Computed values

Calculations on CdHg<sub>2</sub>In<sub>3</sub>Sb<sub>3</sub>O<sub>3</sub> (space group Cm, monoclinic) with MACE-MPA-0 (machine-learned potential) yield a formation energy from the elements of -0.41 eV/atom.
Calculations on PtNiCuAl<sub>3</sub> (space group P4mm, tetragonal) with MACE-MPA-0 (machine-learned potential) yield a formation energy from the elements of -0.60 eV/atom.
With rev-vdW-DF2, we obtain for MoNb<sub>5</sub>N<sub>6</sub> (space group P-62m, hexagonal) a formation energy from the elements of -1.24 eV/atom.
In experiments on MgCN2 (R-3m), the formation enthalpy is -61 kcal/mol (298 K). With DFT (r2SCAN), we obtain for MgCN<sub>2</sub> (space group R-3m, rhombohedral) a formation energy from the elements of -0.78 eV/atom.
Calculations on BaSrWAlO6 (space group F-43m) with WC yield a formation energy from the elements of -2.78 eV/atom.
Calculations on KLi<sub>2</sub>Sb (space group Fm-3m, cubic) with hybrid DFT (HSE06) yield a formation energy from the elements of -0.58 eV/atom.
Calculations on WAlO<sub>4</sub> (space group C2/m, monoclinic) with SCAN (remark: doubtful: it includes the strain energy of another functional's geometry) yield a formation energy from the elements of -2.74 eV/atom.
With SCAN, we obtain for Cs2K2OCl2 (space group I4/mmm) a formation energy from the elements of -1.81 eV/atom.
Calculations on Pb<sub>3</sub>Sn<sub>2</sub>Se<sub>2</sub>Te<sub>3</sub> (space group R3m, rhombohedral) with DFT-PBEsol yield a formation energy from the elements of -0.40 eV/atom.
With DFT (LDA), we obtain for Cs<sub>3</sub>RbSe<sub>2</sub> (space group P-4m2, tetragonal) a formation energy from the elements of -1.09 eV/atom.
With SG4, we obtain for InB<sub>4</sub>N<sub>5</sub> (space group I-4m2, tetragonal) a formation energy from the elements of -0.68 eV/atom.
Calculations on K2AuCl4 (space group P4/mmm) with DFT-PBEsol yield a formation energy from the elements of -1.29 eV/atom.